DD-PBE0 on HSE06 geometries gives F at the O position adjacent to F at the O position (F_O–F_O) in ferroelectric orthorhombic hafnium(IV) oxide (charge -1, spin 1/2, on the O site with 3 Hf at a mean 2.10 Å and the O site with 4 Hf at a mean 2.18 Å, about C1 symmetry, nucleus: Hf with 6 O at 2.09 to 2.26 Å, 3.19 Å from the atom with the most spin) (remark: hardly checked against measurements for such a metal; this charge is never the stable one; the electron may be partly the host's own; the orbital term is left out, and may be large; the isotropic part lacks core polarization) an isotropic ¹⁷⁷Hf hyperfine coupling a of -29.4 MHz and an axial ¹⁷⁷Hf hyperfine coupling b (A∥ = a + 2b) of 6.76 MHz.
RPBE-D3//r2SCAN+rVV10 gives HNMe2 adsorbed on α-quartz SiO2(10-10) with 7.6 vicinal silanols per nm² (not dissociated, surface concentration 0.76E14 cm-2) (remark: the same calculation in r2SCAN+rVV10 missed its lab check; at best metastable, as a reacted form is lower in r2SCAN+rVV10) an adsorption energy (negative if bound) of -0.79 eV.
r2SCAN+rVV10 predicts that a gain peak (mostly the symmetric C-H stretch of CH2 bonded to C and Si) in the infrared difference spectrum (after less before, reacting groups only, field normal to the surface, 20 cm-1 line width) of the step O-H* + Si(nPr)Cl3 → O-Si(nPr)Cl2* + HCl on hydroxylated α-Al2O3(0001), with 15.3 bridging OH per nm² (1.4 nm² cell) (remark: not checked against measurements; the product may have lower forms) has an infrared intensity gained (per cell, as that of one line of the same height) of 4.5 km/mol.